- cotunnite-type SnCl2 (Pnma): r2SCAN+rVV10 highest Γ-point phonon frequency without LO–TO splitting 254 1/cm, Raman shift of the strongest line from 150 to 450 cm⁻¹ 202 1/cm, Raman scattering efficiency of the strongest peak in the 150–450 cm⁻¹ range 634.4 10⁻⁹ per cm and steradian, Raman efficiency summed over all non-longitudinal modes between 150 and 450 cm⁻¹ 1464.4 10⁻⁹ per cm and steradian, Raman peak area ratio A(strongest, 150–450 cm⁻¹)/A(total above 50 cm⁻¹) for non-LO modes 27 %